DFT results

Zn2TiO4 [P4322], Fe incorporated on the Ti sublattice, 1 in every 4 substituted; PBEsol+SOC; total magnetic moment per cell 2 μB; largest local spin magnetic moment μ_spin 1.733 μB; maximum absolute local orbital moment 0.139 μB
Ca3Ni4Si4N3 [I4/mmm], Al incorporated on the Si sublattice (site 1 of 2), with 25% aluminum; r²SCAN+rVV10; density of states within about 0.4 eV of the Fermi energy 0.257 states/eV per atom
CsAsH [C2/m], (010) surface, 8.5 Å film; MS0 (remark: doubtful: it includes the strain energy of another functional's geometry); surface energy per unit area 0.4 J m-2
MgPb4S4Se [C2/m], (110) surface, 11.6 Å film; DFT-r2SCAN; surface energy per unit area 0.4 J m-2
SrMg3SnN4 [Cm], (010) surface, 5.2 Å film; DFT-HSE06; valence band maximum below the vacuum level 4.2 eV
Y2IrRh [Fm-3m], Ag incorporated on the Ir sublattice, 1 in every 8 substituted; r²SCAN+SOC; ΔE_sub 1.2 eV
Y6CSe5(010) [C2/m], t_film = 11.9 Å; DFT (LDA) (remark: doubtful: it includes the strain energy of another functional's geometry); surface energy per unit area 1.0 J m-2
Ca2NCl [P63/mmc], (11-20) surface, 5.4 Å film; DFT-PBEsol; EA 2.1 eV